[r²SCAN] Li6CSe in P-6m2, #187, under 3 GPa pressure: near-Fermi-level density of states (DOS, window half-width ≈ 0.2 eV) = 0.091 states/eV per atom
[GGA-PBE] Cu-Ni-Sn compound Cu2NiSn in Pm, #6, strained +4.5% in shear between [001] and [010]: near-Fermi-level density of states (DOS, window half-width ≈ 0.2 eV) = 0.428 states/eV per atom
[GGA-PBE] Ni3PtGeSi3 in Pm, #6: near-Fermi-level density of states (DOS, window half-width ≈ 0.2 eV) = 0.306 states/eV per atom
[r²SCAN] Mg-Zn-Cu compound MgZnCu in Imma, #74, ε_[100] = +3.6%, uniaxial: near-Fermi-level density of states (DOS, window half-width ≈ 0.2 eV) = 0.228 states/eV per atom
[RPBE] Sn2Si3Ge5 in R3m, -3% uniaxial strain along [1-100]: near-Fermi-level density of states (DOS, window half-width ≈ 0.2 eV) = 0.062 states/eV per atom
[GGA-PBE] Mg2CrO4 in I4/mmm: near-Fermi-level density of states (DOS, window half-width ≈ 0.2 eV) = 0.434 states/eV per atom, spin polarization near EF = 96.16 %, maximum spin magnetic moment on a single atom = 1.493 μB
[PW91] ordered Hf0.25Ti0.75Si in Pmmm, #47, strained +6.75% in shear between [001] and [100]: near-Fermi-level density of states (DOS, window half-width ≈ 0.2 eV) = 0.553 states/eV per atom
[GGA-PBEsol] GeBiSbTe4 in R3m, #160 (remark: doubtful): near-Fermi-level density of states (DOS, window half-width ≈ 0.2 eV) = 0.212 states/eV per atom